Compound; Space group; System; Functional; Volume per atom [A^3/atom]
LaCsSeTe; R3m; -; SevenNet-0 (machine-learned potential); 40.5
pseudobrookite TiSc2O5; -; (001)-plane biaxial strain: +0.8%; DFT-PBEsol; 12.5
Ni5ZrSc4; P4/mmm; -; DFT-PBEsol; 15.4
Rh4TiHf3Si4; Pm; -; DFT-r2SCAN; 15.3